Computed values

DFT-HSE06 run on SrZnGe2O6 (R-3) finished: E_form = -1.97 eV atom⁻¹
WC run on Pb3S2Te4Zn3 (P4mm, tetragonal) (remark: doubtful: it includes the strain energy of another functional's geometry) finished: E_form = -0.19 eV atom⁻¹
DFT-r2SCAN run on GeO6V2 (C2/m, monoclinic), spins ferromagnetic finished: E_form = -2.33 eV atom⁻¹
DFT-PBEsol run on Ge6PbSi5 (C222, orthorhombic) finished: E_form = 0.10 eV atom⁻¹
rVV10 run on C8H7IO2Ru (P-1, triclinic) finished: E_form = -0.31 eV atom⁻¹
optB88-vdW run on CaCu2GeSe4 (I-4) (remark: doubtful: it includes the strain energy of another functional's geometry) finished: E_form = -0.57 eV atom⁻¹
SevenNet-0 (machine-learned potential) run on BrEu2H3 (P-3m1, trigonal) finished: E_form = -1.04 eV atom⁻¹
SCAN run on CsAlTe2 (C2/c) finished: E_form = -0.97 eV atom⁻¹
WC run on Ge3PbSiSn (Cc, monoclinic) (remark: doubtful: it includes the strain energy of another functional's geometry) finished: E_form = 0.16 eV atom⁻¹
PET-OMat-S (machine-learned potential) run on Hf4Ni intermetallic (Ibam, orthorhombic) finished: E_form = -0.13 eV atom⁻¹
optB88-vdW run on HfFe4Cu intermetallic (F-43m, cubic) (remark: doubtful: it includes the strain energy of another functional's geometry) finished: E_form = -0.10 eV atom⁻¹
DFT-PBEsol run on As3B5NP (Imm2, orthorhombic) finished: E_form = -0.01 eV atom⁻¹
DFT-HSE06 run on MgNi4Sb2 (magnesium nickel antimonide) (R-3m, rhombohedral) (remark: doubtful: it relaxed to a cell whose proportions differ from the given one's by over 8%) finished: E_form = -0.15 eV atom⁻¹
r2SCAN+D3(BJ) run on PtS4Se2Ta2 (C2/m, monoclinic) finished: E_form = -0.97 eV atom⁻¹
DFT-PBEsol run on Au2SnBi intermetallic (P-6m2, hexagonal), P-6m2 order with 50% unlike pairs finished: E_form = -0.12 eV atom⁻¹
DFT-PBEsol run on C6H14N4O4S2 (P-1, triclinic) (remark: doubtful: it includes the strain energy of another functional's geometry) finished: E_form = -0.44 eV atom⁻¹
OFR2 run on HgN6 (mercury nitride) (P21/c, monoclinic) (remark: doubtful: it includes the strain energy of another functional's geometry) finished: E_form = 0.62 eV atom⁻¹; vs measured: HgN6 (Pca21): formation enthalpy 141.5 kcal/mol
DFT (LDA) run on SrY2S4 (strontium yttrium sulfide) (P2/m, monoclinic) (remark: doubtful: it includes the strain energy of another functional's geometry) finished: E_form = -2.24 eV atom⁻¹
PET-OMat-S (machine-learned potential) run on FePdNi intermetallic (Amm2, orthorhombic) finished: E_form = -0.04 eV atom⁻¹
DFT-PBEsol run on Pd7In intermetallic (I4/mmm, tetragonal) finished: E_form = -0.23 eV atom⁻¹
MACE-MPA-0 (machine-learned potential) run on Sc2Rh4Cu2B (scandium rhodium copper boride) (I4/mmm, tetragonal) finished: E_form = -0.68 eV atom⁻¹
DFT-PBEsol run on Fe2Au5Si (iron gold silicide) (Pbam, orthorhombic) (remark: not the ground state) finished: E_form = 0.17 eV atom⁻¹
SevenNet-0 (machine-learned potential) run on Sr2ScRuO6 (strontium scandium ruthenium oxide) (P4/mmm, tetragonal) finished: E_form = -2.41 eV atom⁻¹
DFT-r2SCAN run on MnSn2 (P4/mmm) (remark: not the ground state; doubtful) finished: E_form = 0.11 eV atom⁻¹; vs measured: MnSn2 (tetragonal, I4/mcm): formation enthalpy -27.4 kJ/mol (298 K)
DFT-PBEsol run on La2N3OTa (Immm, orthorhombic) finished: E_form = -1.86 eV atom⁻¹
MACE-MPA-0 (machine-learned potential) run on tungsten mononitride (Pnma, orthorhombic) (remark: doubtful) finished: E_form = -0.22 eV atom⁻¹; vs measured: WN (phase not stated): formation enthalpy -0.124 eV/atom
DFT-PBEsol run on N6SSb4 (Pnnm, orthorhombic) finished: E_form = 0.88 eV atom⁻¹
MACE-MPA-0 (machine-learned potential) run on Co2NiCu4 intermetallic (P1, triclinic) finished: E_form = 0.11 eV atom⁻¹
r2SCAN+rVV10 run on SnSc2Te4 (tin scandium telluride) (R-3m, rhombohedral) (remark: doubtful: it includes the strain energy of another functional's geometry) finished: E_form = -0.45 eV atom⁻¹
r2SCAN-L run on Al3As6In4P (R3m, rhombohedral) (remark: doubtful: it includes the strain energy of another functional's geometry) finished: E_form = -0.43 eV atom⁻¹
DFT (LDA) run on RaCrS2 (P4/nmm), spins ferromagnetic (remark: doubtful: it includes the strain energy of another functional's geometry) finished: E_form = -1.20 eV atom⁻¹
PET-OMat-S (machine-learned potential) run on FePd2Au (R-3m) finished: E_form = -0.07 eV atom⁻¹